Calculated properties

r2SCAN gives interstitial C next to interstitial C in 4H-SiC in P63mc (4H polytype, charge 0, Cs symmetry, local vibrational mode: the 2nd highest of 7, shared by the defect's C and C) a harmonic vibrational frequency shift on substituting ¹³C for both ¹²C atoms of the defect of -44.7 cm-1 and a Δω_harm (¹²C→¹³C, one C at 1.42 Å from defect C) of -4.8 cm-1.